Calculations on a complex of an arsenic-on-tellurium substitution and a missing tellurium atom in zinc-blende CdTe (charge state +1) with r2SCAN (remark: such values missed their lab check, which had only other elements) yield an initial-state Cd 3d core-level binding energy shift relative to the pristine crystal for an atom 5.6 Å from the defect center of 0.70 eV, an initial-state Te 3d BE shift vs. the perfect crystal (avg. of 4 atoms, 6.1 Å from defect center) of 0.06 eV, an initial-state Te 3d BE shift vs. the perfect crystal (avg. of 4 atoms, 6.2 Å from defect center) of 0.40 eV, an initial-state Te 3d core-level binding energy shift relative to the pristine crystal for an atom 6.9 Å from the defect center of 0.03 eV and an initial-state Te 3d core-level binding energy shift relative to the pristine crystal for an atom 7.0 Å from the defect center of 0.42 eV.